Q: What does DFT-r2SCAN give for TaZrCrRu (space group P4mm)?
A: The density of states within about 0.2 eV of the Fermi level is 0.530 states/eV per atom, the mean Fermi velocity is 4.442 10⁵ m/s, the spin polarisation near the Fermi level is -57.13 % and the largest spin moment on one atom is 1.313 μB.

Task: estimate the revTPSS result for CeOsSi$_3$ (space group I4mm).
Answer: density of states within about 0.2 eV of the Fermi level 0.823 states/eV per atom